Computed values

Q: What does r2SCAN give for TiGe (Pnma)?
A: The formation enthalpy is -0.63 eV/atom.

Task: estimate the HSE06 result for HgWO4 (mercuric tungstate) (Pbcn).
Answer: theoretical smallest valence-to-conduction band separation at the same k-point 3.62 eV

Q: What does HSE06 give for K2Si2O5 (dipotassium disilicate) (Ibam)?
A: The theoretical band gap Eg is 6.23 eV.

Q: What does r2SCAN+rVV10 give for KNb7Bi2 (P4/nmm)?
A: The shear modulus of elasticity is 16 GPa and the Young's modulus is 40 GPa.

Q: What does r2SCAN give for Pd2Cu5Hg2 (Cmmm)?
A: The formation enthalpy is -0.05 eV/atom.

Task: estimate the r2SCAN result for Ti2TcSi2 (P4/mbm).
Answer: formation enthalpy -0.80 eV/atom

Task: estimate the r2SCAN result for Na4InO (F-43m).
Answer: formation enthalpy -0.61 eV/atom

Q: What does HSE06 give for K2CuNbOTe3 (P21/c)?
A: The theoretical band gap Eg is 2.07 eV.